DFT results

Compound & Space group & Method & Result & experimental value \\
\hline
MoSn15Ge16Si31N & P1 & r2SCAN meta-GGA & crystallographic density D$_{x}$ 4.32 g cm⁻³; decomposition energy (negative if stable) 207 meV per atom; atomization energy per atom 4.01 eV/atom & - \\
Sb$_{2}$Te$_{3}$ & C2/m & r2SCAN+D4 & crystallographic density D$_{x}$ 6.19 g cm⁻³; decomposition energy (negative if stable) -32 meV per atom & Sb2Te3 (R-3m): density 6.44 g/cm³ (298 K) \\